formula; space group; functional; electronic DOS at the Fermi energy [per eV per atom]
Mg4Ag3Zn; R-3m; r2SCAN; 0.26